Simulation summary

* VTiHf2N4 (R-3m): GGA-PBEsol formation energy from the elements -1.7 eV atom⁻¹
* 3R-InAgO2, Rh substituting for In (RhIn), 1 in every 7 substituted: DFT-LDA calculated energy gap between occupied and unoccupied states 0.087 eV